{"compound": "trigonal ordered BeHg0.5Zn0.5Te2", "space_group": "P3m1, #156", "method": "SevenNet-0 (machine-learned potential)", "V/N [Å³ per atom]": 27.5}